crystal	symmetry	method	remark	result
Fe4K3S8	C2	r²SCAN	-	ρ 2.52 g/cm3; energy above the lowest-energy combination of other phases 61 meV atom⁻¹; energy of cohesion 3.87 eV/atom; density of states at the Fermi level 0.29 per eV per atom
Co8H	R-3m	r²SCAN	-	volume 9.9 Å³ per atom
FeKTe2	C2/m	HSE06	-	theoretical minimum vertical gap between the valence and conduction bands 1.35 eV
BrSTi	P3m1	r²SCAN+rVV10	the magnetic order is undecided	magnetic moment per atom 0.33 Bohr magnetons per atom
Heusler AlAu2Sc	-	r²SCAN	-	magnetic moment per atom 0.00 Bohr magnetons per atom
Y3SbTe3	R3m	r²SCAN+rVV10	-	formation energy per atom -1.52 eV/atom
K2Na13Bi5	Immm	r²SCAN+rVV10	-	rigidity modulus 13 GPa; elastic modulus (E) 32 GPa
LiO6OsU	P-31c	r²SCAN	-	ρ 8.52 g/cm3; energy above the lowest-energy combination of other phases 28 meV atom⁻¹; energy of cohesion 5.84 eV/atom